r2SCAN gives BiMgO₅As [P1̄, triclinic] a C11 of 135 GPa, a C12 of 42.0 GPa, a C13 of 41.3 GPa, a C22 of 146 GPa, a C23 of 41.5 GPa and a C33 of 132 GPa.
r2SCAN predicts that La2Co2Cu [Immm] has a C11 of 118 GPa, a C12 of 44.7 GPa, a C13 of 60.2 GPa, a C22 of 143 GPa, a C23 of 44.1 GPa and a C33 of 86.4 GPa.
r2SCAN predicts that Sr3Ni4Ir2 [C2/m] has a C46 of 15.2 GPa.
r2SCAN predicts that Sr₂PtZn₂ intermetallic [C2/m, monoclinic] has a C11 of 52.5 GPa, a C12 of 29.0 GPa, a C13 of 24.4 GPa, a C22 of 63.9 GPa, a C23 of 42.2 GPa and a C33 of 74.8 GPa.
r2SCAN predicts that ordered Zr₀.₂₅Ti₀.₇₅Zn [P4/mmm, tetragonal] has a C11 of 218 GPa, a C12 of 15.3 GPa, a C13 of 103 GPa, a C33 of 150 GPa, a C44 of 98.3 GPa and a C66 of 22.4 GPa.
r2SCAN gives V4WRu [P4/mmm] a C11 of 412 GPa, a C12 of 166 GPa, a C13 of 156 GPa, a C33 of 413 GPa, a C44 of 68.1 GPa and a C66 of 66.1 GPa.
r2SCAN gives the silver tantalum fluoride AgTaF₆ [P3̄1c, trigonal] a C11 of 12.9 GPa, a C12 of 5.2 GPa, a C13 of 9.8 GPa, a C33 of 21.5 GPa, a C44 of 10.4 GPa and a C15 of -4.1 GPa.
r²SCAN+rVV10 predicts that Cs₂P₂S₆ [Immm, orthorhombic] has a C11 of 35.6 GPa, a C12 of 4.0 GPa, a C13 of 5.1 GPa, a C22 of 15.2 GPa, a C23 of 10.4 GPa and a C33 of 22.9 GPa.
r2SCAN gives RbNbAs₂O₈ [C2/m, monoclinic] a C44 of 17.4 GPa, a C55 of 17.1 GPa, a C66 of 14.3 GPa, a C15 of -8.2 GPa, a C25 of -6.6 GPa and a C35 of -6.3 GPa.
r²SCAN+rVV10 gives the molybdenum telluride MoTe₂ [Pmn2₁, orthorhombic] a C11 of 111 GPa, a C12 of 40.5 GPa, a C13 of 25.8 GPa, a C22 of 149 GPa, a C23 of 20.5 GPa and a C33 of 28.3 GPa.
r2SCAN predicts that the neodymium ruthenium boride NdRu₃B₂ [P6/mmm, hexagonal] has a C11 of 378 GPa, a C12 of 174 GPa, a C13 of 143 GPa, a C33 of 388 GPa and a C44 of 108 GPa.
r2SCAN predicts that Y₂Pd₂Ga₃ intermetallic [C2/m, monoclinic] has a C11 of 156 GPa, a C12 of 77.3 GPa, a C13 of 71.0 GPa, a C22 of 178 GPa, a C23 of 82.8 GPa and a C33 of 147 GPa.